First-principles data

| Crystal | Space group | System | Method | Result |
|---|---|---|---|---|
| Ga2TeSe | P3m1 | sheet, 4 layers | PBE+D3(BJ) | nearest-neighbor distance averaged over all atoms 2.517 Å; thickness d from the bottommost to the topmost atom 28.99 Å; average spacing between adjacent layers 7.987 Å |
| (100) Ge₂Si₅C surface | I4̄ | 10.5 Å thick film | DFT-PBE | nearest-neighbor distance averaged over all atoms 2.130 Å; vertical distance between the film's topmost and bottommost nuclei 8.996 Å; shortest interatomic distance 1.913 Å |
| HfZrSi2 | Pmc21 | (010) surface, 5.3 Å film | DFT-PBE | nearest-neighbor distance averaged over all atoms 2.567 Å; vertical distance between the film's topmost and bottommost nuclei 4.223 Å; shortest interatomic distance 2.424 Å |
| (112̄0) wurtzite HgSe surface | - | 6.5 Å thick film | DFT-PBEsol | nearest-neighbor distance averaged over all atoms 2.603 Å; vertical distance between the film's topmost and bottommost nuclei 4.643 Å; shortest interatomic distance 2.574 Å |
| tetragonal BaO2 | I4/mmm | (001) surface, 13.5 Å film | DFT (r2SCAN) | nearest-neighbor distance averaged over all atoms 1.886 Å; vertical distance between the film's topmost and bottommost nuclei 11.79 Å; shortest interatomic distance 1.492 Å |
| (112̄0) RhCo surface | P6̄m2 | 8.0 Å thick film | DFT-PBE | nearest-neighbor distance averaged over all atoms 2.486 Å; vertical distance between the film's topmost and bottommost nuclei 6.676 Å; shortest interatomic distance 2.418 Å |
| In₅GaSe₄S₂ | Cm | atomically thin sheet, 2-layer | r2SCAN+D3(BJ) | nearest-neighbor distance averaged over all atoms 2.550 Å; thickness d from the bottommost to the topmost atom 13.73 Å; average spacing between adjacent layers 8.346 Å |
| (010) TiNbSi₄ surface | Amm2 | 5.3 Å thick film | DFT-PBEsol | nearest-neighbor distance averaged over all atoms 2.484 Å; vertical distance between the film's topmost and bottommost nuclei 3.784 Å; shortest interatomic distance 2.391 Å |
| La₃Sc | - | slab cut parallel to the (0001) plane, ≈8 Å thick, La → Lu substitution at the outermost La sites | DFT (LDA) | nearest-neighbor distance averaged over all atoms 3.227 Å; thickness d from the bottommost to the topmost atom 5.524 Å; dNN between a substituted site and the rest of the film 3.239 Å |
| Ni3Al4 | C2/m | (001) surface, 9.0 Å film | DFT-PBEsol | nearest-neighbor distance averaged over all atoms 2.375 Å; vertical distance between the film's topmost and bottommost nuclei 7.400 Å; shortest interatomic distance 2.338 Å |
| (112̄0) CdZnSeTe surface | R3m | 10.5 Å thick film | DFT (LDA) | nearest-neighbor distance averaged over all atoms 2.503 Å; vertical distance between the film's topmost and bottommost nuclei 9.377 Å; shortest interatomic distance 2.393 Å |
| (001) rutile GeO₂ surface | - | 5.8 Å thick film | DFT (r2SCAN) | nearest-neighbor distance averaged over all atoms 1.791 Å; vertical distance between the film's topmost and bottommost nuclei 5.708 Å; shortest interatomic distance 1.791 Å |
| (010) Sn₂Si₃CGe₄ surface | Imm2 | 4.0 Å thick film | DFT-PBE | nearest-neighbor distance averaged over all atoms 2.441 Å; vertical distance between the film's topmost and bottommost nuclei 2.787 Å; shortest interatomic distance 2.070 Å |
| (001) rock salt ZrC surface | Fm3̄m | 7.1 Å thick film | DFT-PBE | nearest-neighbor distance averaged over all atoms 2.296 Å; vertical distance between the film's topmost and bottommost nuclei 4.656 Å; shortest interatomic distance 2.263 Å |
| (112̄0) IrRh₂ surface | P3̄m1 | 6.8 Å thick film | DFT-PBE | nearest-neighbor distance averaged over all atoms 2.612 Å; vertical distance between the film's topmost and bottommost nuclei 5.233 Å; shortest interatomic distance 2.564 Å |
| TiVO4 | P-421m | (100) surface, 4.6 Å film | DFT-PBEsol | nearest-neighbor distance averaged over all atoms 1.795 Å; vertical distance between the film's topmost and bottommost nuclei 4.254 Å; shortest interatomic distance 1.770 Å |